Calculated properties

With r²SCAN, we obtain for LaPt4Zn2Al(10-10) surface [R-3m, no. 166] (6.2 Å slab) a surface formation energy of 1.49 J/m2. Calculations on Ag3Pd2Sn [C2, no. 5] with r²SCAN+SOC yield a DOS near E_F (about ±0.4 eV) of 0.336 states/eV per atom and a Pd5Sn–Ag5Sn mixing energy (R32 endmembers as reference) of -20.68 meV/atom. Calculations on HfRu2Ge [Fm-3m, no. 225] with r²SCAN yield a cell parameter a of 6.215 Å, a density of 12.54 g/cm3, an average distance from each atom to its closest neighbor of 2.691 Å and a shortest interatomic distance of 2.691 Å. With HSE, we obtain for Sb substituting for Mn in Li2MnSnSe4 [I-4] (1 in 4) a calculated width of the largest electronic gap close to E_F of 1.114 eV, a calculated HOMO-LUMO gap of 0.000 eV and a largest atomic spin magnetic moment of 4.475 μB. When undoped Li2MnSnSe4 (orthorhombic) is measured, the band gap is 2.03 eV. Calculations on a Ti_W center (next to 12 V and 2 W) in V13W3 [Amm2, no. 38] (1-in-6 replacement) with r²SCAN yield a cell parameter a of 6.053 Å, a length of lattice vector b of 8.500 Å, a lattice parameter c of 8.570 Å, an average nearest-neighbor distance at the 14-coordinate dopant site of 2.801 Å and a relative change in volume per atom of 0.103 %. Calculations on SmCu2In [Fm-3m, no. 225] with PBEsol+SOC (remark: not the ground state) yield a DOS near E_F (about ±0.2 eV) of 2.670 states/eV per atom. With DFT-LDA, we obtain for a S_Te center (next to 3 Ca, 1 La and 2 Y) in Ca4LaY3Te8 [R-3m, no. 166] (1-in-16 replacement) a DOS near E_F (about ±0.4 eV) of 0.426 states/eV per atom. Calculations on a neutral Se_Ga center in a sheet of GaSe (gallium selenide) (36 atoms/cell) with HSE yield a calculated HOMO-LUMO gap of 1.049 eV, a total spin moment per cell of 1 μB and a largest atomic spin magnetic moment of 0.206 μB. Calculations on the (11-20) surface of Cu4GaTe5 [R3m] (8.3 Å film) with MVS yield a work function φ of 5.32 eV. Calculations on FeCoNi3(1 1 0) surface [I4mm, no. 107] (5.2 Å slab) with HSE (remark: doubtful: the cells may be in different spin or electronic states, so their differences needn't come from the stated change) yield a magnetic moment of 1.59 μ_B/atom. With PBEsol+DMFT, we obtain for NaCu2H2Se2O10 [C2/m, no. 12] a largest persistent d-electron local moment in the paramagnet of 0.466 μB and a maximum equal-time d-shell moment of 0.898 μB. Calculations on a Co_W center in BaWO4 (barium tungstate) [C2/c, no. 15] (1-in-4 replacement) with mBEEF yield a total spin moment per cell of 3 μB and a largest atomic spin magnetic moment of 1.517 μB. With HSE, we obtain for V2MoPd [P4/mmm, no. 123] a DOS near E_F (about ±0.2 eV) of 0.893 states/eV per atom and a mean carrier speed at the Fermi energy of 3.422 10⁵ m/s. With r²SCAN, we obtain for a neutral Sc_La center (site 2 of 2) in La3ScO6 [Amm2, no. 38] (30 atoms/cell) an avg. 1NN radial relaxation around the defect (+ outward, − inward) of -0.116 Å and a maximum atomic displacement in the host lattice of 0.277 Å. With GGA-PBEsol, we obtain for a (110) slab of Cs2NaTiCl6 (roughly 11 angstroms thick) a cell parameter a of 7.280 Å, a length of lattice vector b of 10.30 Å, an average distance from each atom to its closest neighbor of 2.652 Å and a vertical height h between the lowest and highest atoms of 10.50 Å. Calculations on the (10-10) surface of La6In2Al [P-62m] (21.9 Å film) with r²SCAN+SOC yield a DOS near E_F (about ±0.2 eV) of 1.361 states/eV per atom. With HSE, we obtain for a neutral Ar_i center in Nb6Mn3O11 [P-3m1, no. 164] (40 atoms/cell) (remark: not the ground state) a calculated width of the largest electronic gap close to E_F of 1.111 eV, a calculated HOMO-LUMO gap of 1.111 eV, a total spin moment per cell of 30 μB and a largest atomic spin magnetic moment of 4.483 μB. With MS0, we obtain for Ag2ZnSiO4(1 0 0) surface [I-4, no. 82] (4.9 Å slab) (remark: doubtful: it includes the strain energy of another functional's geometry) a surface formation energy of 0.59 J/m2. Calculations on Au12Ge(0 0 1) surface [Im-3, no. 204] (11.5 Å slab) with r²SCAN yield an average distance from each atom to its closest neighbor of 2.731 Å, a slab thickness between the outermost nuclei of 10.28 Å and a shortest interatomic distance of 2.505 Å. Calculations on a neutral V_O center (site 1 of 5) in LuScHfO5 [Cmc21, no. 36] (32-atom supercell, referenced to the pure elements) with GGA-PBEsol yield an E_f of 6.60 eV. With r²SCAN, we obtain for a neutral V_Te center in ordered ScTe0.5Se0.5 [P-6m2, no. 187] (36 atoms/cell) an avg. 1NN radial relaxation around the defect (+ outward, − inward) of -0.138 Å and a maximum atomic displacement in the host lattice of 0.177 Å. With PBEsol+SOC, we obtain for ScCr2Ga4 [I4/mmm, no. 139] a calculated E_g of 0.00 eV. Calculations on BeCd4Te5 [I-4, no. 82] with r²SCAN yield a cell parameter a of 10.04 Å and a lattice parameter c of 6.389 Å. Calculations on MgYAl4(1 0 0) surface [Immm, no. 71] (4.5 Å slab) with r²SCAN yield an average distance from each atom to its closest neighbor of 2.805 Å, a slab thickness between the outermost nuclei of 2.607 Å and a shortest interatomic distance of 2.673 Å.